Ni8SnP24 in Pm-3 was studied in r²SCAN, where its G-modulus equals 74 GPa and its Young modulus equals 186 GPa.